Task: estimate the PBEsol result for Cd4AsP7 (P2, monoclinic).
Answer: Voigt–Reuss–Hill shear modulus 26.72 GPa, polycrystalline Young's modulus (Hill) 68.60 GPa, Γ-point frequency of the computational cell's topmost phonon branch 442.5 cm⁻¹, mixing energy relative to CdAs2 and CdP2 in the I4122 structure 6.730 meV atom⁻¹, isotropic Poisson ratio (VRH) 0.284 and longitudinal sound velocity vl (polycrystalline) 4.362 km/s

Q: What does PET-OMat-S (machine-learned potential) give for AgInGeS4 (I-4, tetragonal)?
A: The Voigt–Reuss–Hill shear modulus is 13.69 GPa, the polycrystalline Young's modulus (Hill) is 35.68 GPa, the elastic tensor component C11 is 42.87 GPa, the elastic tensor component C12 is 18.78 GPa, the elastic tensor component C13 is 27.25 GPa and the elastic tensor component C33 is 41.82 GPa.

Q: What does MACE-MPA-0 (machine-learned potential) give for Hf3ON (R3m, rhombohedral)?
A: The Voigt–Reuss–Hill shear modulus is 86.65 GPa, the polycrystalline Young's modulus (Hill) is 221.7 GPa, the elastic tensor component C11 is 304.7 GPa, the elastic tensor component C12 is 125.8 GPa, the elastic tensor component C13 is 101.4 GPa and the elastic tensor component C33 is 250.0 GPa.

Q: What does MACE-MPA-0 (machine-learned potential) give for K2NaAuO (P4/mmm, tetragonal)?
A: The Voigt–Reuss–Hill shear modulus is 14.32 GPa, the polycrystalline Young's modulus (Hill) is 35.89 GPa, the elastic tensor component C11 is 41.35 GPa, the elastic tensor component C12 is 7.08 GPa, the elastic tensor component C13 is 16.72 GPa and the elastic tensor component C33 is 63.07 GPa.

Q: What does PET-OMat-S (machine-learned potential) give for KBaAs (F-43m)?
A: The Voigt–Reuss–Hill shear modulus is 7.85 GPa, the polycrystalline Young's modulus (Hill) is 20.82 GPa, the elastic tensor component C11 is 38.07 GPa, the elastic tensor component C12 is 10.90 GPa, the elastic tensor component C44 is 5.35 GPa and the isotropic Poisson ratio (VRH) is 0.326.

Task: estimate the SevenNet-l3i5 (machine-learned potential) result for Hf2TaV3N6 (R32, rhombohedral).
Answer: Voigt–Reuss–Hill shear modulus 113.6 GPa, polycrystalline Young's modulus (Hill) 299.0 GPa, elastic tensor component C11 401.0 GPa, elastic tensor component C12 180.3 GPa, elastic tensor component C13 184.7 GPa and elastic tensor component C33 566.7 GPa

Q: What does PET-OMAD-S (machine-learned potential) give for Pd4Au (Immm, orthorhombic)?
A: The Voigt–Reuss–Hill shear modulus is 36.38 GPa, the polycrystalline Young's modulus (Hill) is 102.2 GPa, the isotropic Poisson ratio (VRH) is 0.404, the longitudinal sound velocity vl (polycrystalline) is 4.052 km/s, the transverse wave speed cT in a polycrystalline solid is 1.625 km/s and the Debye temperature from elastic constants is 222.1 K.

Task: estimate the MACE-MPA-0 (machine-learned potential) result for RuPd5GeSi2 (Amm2, orthorhombic).
Answer: Voigt–Reuss–Hill shear modulus 47.94 GPa, polycrystalline Young's modulus (Hill) 131.5 GPa, isotropic Poisson ratio (VRH) 0.371, longitudinal sound velocity vl (polycrystalline) 4.937 km/s, transverse wave speed cT in a polycrystalline solid 2.235 km/s and Debye temperature from elastic constants 306.6 K

Q: What does Hartree-Fock give for MgZnCdBeSe4 (I-4, tetragonal)?
A: The Voigt–Reuss–Hill shear modulus is 29.08 GPa, the polycrystalline Young's modulus (Hill) is 74.50 GPa, the elastic tensor component C11 is 85.23 GPa, the elastic tensor component C12 is 43.87 GPa and the elastic tensor component C13 is 43.77 GPa.

Task: estimate the PBEsol result for SbAlF6 (R-3).
Answer: Voigt–Reuss–Hill shear modulus 22.50 GPa, polycrystalline Young's modulus (Hill) 45.25 GPa, elastic tensor component C11 40.67 GPa, elastic tensor component C12 -16.19 GPa and elastic tensor component C13 14.42 GPa

Q: What does r2SCAN give for SrSWO6 (P3)?
A: The Voigt–Reuss–Hill shear modulus is 18.87 GPa, the polycrystalline Young's modulus (Hill) is 50.40 GPa, the elastic tensor component C11 is 90.19 GPa, the elastic tensor component C12 is 62.20 GPa and the elastic tensor component C13 is 38.61 GPa.

Task: estimate the LDA result for CsK3AuCl3 (Pm-3m, cubic).
Answer: Voigt–Reuss–Hill shear modulus 8.68 GPa, polycrystalline Young's modulus (Hill) 22.78 GPa, elastic tensor component C11 49.19 GPa, elastic tensor component C12 5.71 GPa, elastic tensor component C44 4.17 GPa and Γ-point frequency of the computational cell's topmost phonon branch 179.6 cm⁻¹

Q: What does r2SCAN give for Zr2N2S (P-3m1, trigonal)?
A: The Voigt–Reuss–Hill shear modulus is 84.81 GPa, the polycrystalline Young's modulus (Hill) is 217.9 GPa, the elastic tensor component C11 is 288.3 GPa, the elastic tensor component C12 is 139.9 GPa and the elastic tensor component C13 is 100.5 GPa.

Task: estimate the PET-OMat-S (machine-learned potential) result for MoNiSi2 (P4/nmm, tetragonal).
Answer: Voigt–Reuss–Hill shear modulus 90.60 GPa, polycrystalline Young's modulus (Hill) 233.4 GPa, elastic tensor component C11 270.1 GPa, elastic tensor component C12 173.8 GPa, elastic tensor component C13 130.8 GPa and elastic tensor component C33 251.0 GPa

Q: What does rigid-ion Morse (force field) give for BaZn2O3 (Immm, orthorhombic) (remark: doubtful: it relaxed to a cell whose proportions differ from the given one's by over 8%)?
A: The Voigt–Reuss–Hill shear modulus is 49.64 GPa, the polycrystalline Young's modulus (Hill) is 131.1 GPa, the isotropic Poisson ratio (VRH) is 0.320, the longitudinal sound velocity vl (polycrystalline) is 5.259 km/s, the transverse wave speed cT in a polycrystalline solid is 2.704 km/s and the Debye temperature from elastic constants is 384.6 K.

Q: What does MACE-MPA-0 (machine-learned potential) give for Y4Ti4Si3Ge (I4mm, tetragonal)?
A: The Voigt–Reuss–Hill shear modulus is 53.68 GPa, the polycrystalline Young's modulus (Hill) is 132.8 GPa, the Γ-point frequency of the computational cell's topmost phonon branch is 284.0 cm⁻¹, the mixing energy relative to YTiGe and YTiSi in the P4/nmm structure is 0.361 meV atom⁻¹, the isotropic Poisson ratio (VRH) is 0.237 and the longitudinal sound velocity vl (polycrystalline) is 5.715 km/s.

Q: What does PET-MAD-S 1.6 (machine-learned potential) give for In2AlP2As (P3m1)?
A: The Voigt–Reuss–Hill shear modulus is 32.27 GPa, the polycrystalline Young's modulus (Hill) is 83.17 GPa, the elastic tensor component C11 is 115.8 GPa, the elastic tensor component C12 is 44.56 GPa, the elastic tensor component C13 is 36.19 GPa and the elastic tensor component C33 is 125.3 GPa.

Task: estimate the rVV10 result for ZrPt2S3Se3 (Cm).
Answer: Voigt–Reuss–Hill shear modulus 22.68 GPa, polycrystalline Young's modulus (Hill) 57.52 GPa and isotropic Poisson ratio (VRH) 0.268

Q: What does PET-OMAD-S (machine-learned potential) give for Li2HfZn3 (P4/mmm, tetragonal)?
A: The Voigt–Reuss–Hill shear modulus is 28.93 GPa, the polycrystalline Young's modulus (Hill) is 73.52 GPa, the elastic tensor component C11 is 69.10 GPa, the elastic tensor component C12 is 51.95 GPa, the elastic tensor component C13 is 44.11 GPa and the elastic tensor component C33 is 64.71 GPa.

Task: estimate the PBEsol result for Cs2SbOF5 (I4mm, tetragonal).
Answer: Voigt–Reuss–Hill shear modulus 5.27 GPa, polycrystalline Young's modulus (Hill) 14.04 GPa, elastic tensor component C11 21.13 GPa, elastic tensor component C12 10.93 GPa and elastic tensor component C13 10.14 GPa

Q: What does PBEsol give for BaSrSi4 (F-43m, cubic)?
A: The Voigt–Reuss–Hill shear modulus is 26.88 GPa, the polycrystalline Young's modulus (Hill) is 63.22 GPa, the elastic tensor component C11 is 71.46 GPa, the elastic tensor component C12 is 13.04 GPa, the elastic tensor component C44 is 25.43 GPa and the isotropic Poisson ratio (VRH) is 0.176.

Q: What does PET-OMat-S (machine-learned potential) give for In3Ga2AlAs6 (P-4m2, tetragonal)?
A: The Voigt–Reuss–Hill shear modulus is 29.72 GPa, the polycrystalline Young's modulus (Hill) is 75.19 GPa, the elastic tensor component C11 is 99.68 GPa, the elastic tensor component C12 is 20.84 GPa, the elastic tensor component C13 is 39.44 GPa and the elastic tensor component C33 is 80.68 GPa.

Q: What does PET-OMat-S (machine-learned potential) give for Ti4Ru3Cu (Pmmm, orthorhombic)?
A: The Voigt–Reuss–Hill shear modulus is 70.79 GPa, the polycrystalline Young's modulus (Hill) is 187.9 GPa, the isotropic Poisson ratio (VRH) is 0.327, the longitudinal sound velocity vl (polycrystalline) is 5.889 km/s, the transverse wave speed cT in a polycrystalline solid is 2.987 km/s and the Debye temperature from elastic constants is 407.8 K.

Task: estimate the r2SCAN result for tetragonal ZrOS (P4/nmm, tetragonal).
Answer: Voigt–Reuss–Hill shear modulus 93.63 GPa, polycrystalline Young's modulus (Hill) 239.3 GPa, elastic tensor component C11 296.4 GPa, elastic tensor component C12 134.4 GPa and elastic tensor component C13 117.6 GPa

Task: estimate the r2SCAN result for cristobalite-type BPO4 (I-4) (at 8 GPa).
Answer: Voigt–Reuss–Hill shear modulus 72.96 GPa, polycrystalline Young's modulus (Hill) 173.9 GPa, elastic tensor component C11 185.9 GPa, elastic tensor component C12 -15.31 GPa and elastic tensor component C13 90.03 GPa

Task: estimate the HISS result for BaSrTa4O12 (P2/m, monoclinic).
Answer: Voigt–Reuss–Hill shear modulus 71.43 GPa, polycrystalline Young's modulus (Hill) 183.2 GPa, Γ-point frequency of the computational cell's topmost phonon branch 886.7 cm⁻¹, isotropic Poisson ratio (VRH) 0.282, longitudinal sound velocity vl (polycrystalline) 5.489 km/s and transverse wave speed cT in a polycrystalline solid 3.023 km/s

Q: What does PBEsol give for LiCuAl2Se4 (I-42m, tetragonal)?
A: The Voigt–Reuss–Hill shear modulus is 23.11 GPa, the polycrystalline Young's modulus (Hill) is 60.98 GPa, the elastic tensor component C11 is 76.10 GPa, the elastic tensor component C12 is 50.30 GPa and the elastic tensor component C13 is 44.25 GPa.

Task: estimate the PET-MAD-S 1.6 (machine-learned potential) result for Ta4W2Ru3 (P-3m1).
Answer: Voigt–Reuss–Hill shear modulus 89.39 GPa, polycrystalline Young's modulus (Hill) 234.6 GPa, elastic tensor component C11 329.8 GPa, elastic tensor component C12 150.9 GPa, elastic tensor component C13 144.1 GPa and elastic tensor component C33 334.4 GPa

Task: estimate the MACE-MPA-0 (machine-learned potential) result for Ga5AlSb4As2 (P3m1, trigonal).
Answer: Voigt–Reuss–Hill shear modulus 15.91 GPa, polycrystalline Young's modulus (Hill) 42.42 GPa, elastic tensor component C11 72.64 GPa, elastic tensor component C12 28.71 GPa, elastic tensor component C13 26.41 GPa and elastic tensor component C33 72.88 GPa

Q: What does SevenNet-l3i5 (machine-learned potential) give for LuYO3 (P2/m, monoclinic)?
A: The Voigt–Reuss–Hill shear modulus is 39.96 GPa, the polycrystalline Young's modulus (Hill) is 109.8 GPa, the Γ-point frequency of the computational cell's topmost phonon branch is 588.1 cm⁻¹, the isotropic Poisson ratio (VRH) is 0.374, the longitudinal sound velocity vl (polycrystalline) is 5.058 km/s and the transverse wave speed cT in a polycrystalline solid is 2.268 km/s.

Task: estimate the SevenNet-l3i5 (machine-learned potential) result for Sr2MnO2Cl2 (I4/mmm, tetragonal).
Answer: Voigt–Reuss–Hill shear modulus 28.18 GPa, polycrystalline Young's modulus (Hill) 73.03 GPa, elastic tensor component C11 120.2 GPa, elastic tensor component C12 63.04 GPa, elastic tensor component C13 30.59 GPa and elastic tensor component C33 75.46 GPa

Task: estimate the SevenNet-0 (machine-learned potential) result for InCu2Bi (Pmmn, orthorhombic).
Answer: Voigt–Reuss–Hill shear modulus 14.89 GPa, polycrystalline Young's modulus (Hill) 41.72 GPa, isotropic Poisson ratio (VRH) 0.401, longitudinal sound velocity vl (polycrystalline) 3.152 km/s, transverse wave speed cT in a polycrystalline solid 1.282 km/s and Debye temperature from elastic constants 157.5 K